First-principles data

Formula	Case	Functional	Remark	Si 2p3/2 core ionization energy (relative to the vacuum level of the surface with no adsorbate, calibrated using one experimental peak) [eV]	Si 2p3/2 core-level shift with respect to the substrate line [eV]
CH3/Si(111) (1 ML, atop)	surface Si atom (bonded to C and 2 Si, and to O of the adsorbate; 1.6 Å below the adsorbate-free surface's top heavy atom) beside reacted H2O2 (split into H2O (with no bond to the surface) and O (on Si)), surface coverage 0.87 nm⁻²	HSE06 ΔSCF on r2SCAN+rVV10 geometries	other products may be lower	103.97	0.82
dried amorphous SiO2, with strained, exposed Si and 1.4 free OH per nm²	surface Si atom (bonded to 4 O, and to S of the adsorbate; 1.5 Å below the adsorbate-free surface's top heavy atom) beside intact adsorbed EtSH, coverage 0.69 per nm²	PBEsol ΔSCF on r2SCAN+rVV10 geometries	its lab check passed, but had no case like this; one small patch, and a learned potential made the glass; the surface is metastable, as it has a lower form; at best metastable, as a reacted form is lower	109.00	0.42